DFT results

When triclinic Ag2BiCuF8 [P-1] is calculated with r2SCAN+U, the site moments (Ag) is -0.32 μB and the site moments (Cu) is 0.77 μB.

We ran r2SCAN+rVV10 on monoclinic V2SeS3 [Pm] and found that its site moments (Se) is -0.14 μB.

We ran r2SCAN+U on orthorhombic Cs2UBr2F4 [Immm] and found that its site moments (U) is 1.62 μB.

We ran r2SCAN+U on tetragonal CuMg30ZnO32 [P4/mmm] and found that its site moments (Cu) is 0.71 μB.